Calculated properties

Cl/Si(100)-(2×1) with Cl-Si-Si-Cl dimers, etch step (*Ge)(*Si)(*SiCl)SiCl + HCl(g) → (*Si)(*SiCl)SiCl2 + *GeH (HCl breaking the Si-Ge back bond; Ge in place of one of the site's Si neighbours), 1.18 nm² cell; r²SCAN+rVV10; ΔZPE‡ (relative to the adsorbed state) -0.05 eV; ZPE(TS) − ZPE(separated reactants) -0.03 eV; ΔZPE_ads (before reaction) 0.02 eV; zero-point energy correction to the reaction energy relative to the separated reactants 0.05 eV
TiN(111) capped by 1 ML O in the next-layer N positions, with one in three O bearing H, reaction OH* + AcOH → OAc* + H2O (AcOH = acetic acid), 0.93 nm² cell, gas at 10 Pa; transition-state theory on rev-vdW-DF2//r²SCAN+rVV10 (remark: this method missed its lab check on sticking probabilities; a lower path may exist; the saddle may be that of another motion); log10(r_net / s⁻¹) per site at 150 °C, competing reactions neglected -21.5; log10(r_net / s⁻¹) per site at 250 °C, competing reactions neglected -17.5; log10(r_net / s⁻¹) per site at 350 °C, competing reactions neglected -14.8; log10(r_net / s⁻¹) per site at 450 °C, competing reactions neglected -12.9